First-principles data

According to r2SCAN+rVV10, a surface Ga atom (bonded to 5 O; 2.1 Å below the adsorbate-free surface's top heavy atom) beside intact adsorbed InCl3 on am-InGaZnO<sub>4</sub> with a surface OH concentration of 6.9 per nm² (areal coverage of 0.86 per square nanometer) (remark: one small patch, and a learned potential made the glass; the surface is metastable, as it has a lower form; partly dissociated, with a bond stretched by over 18%; a bond of the surface opens) has a shortest Ga-O bond distance of 1.83 Å and a longest Ga–O bond length of 2.27 Å.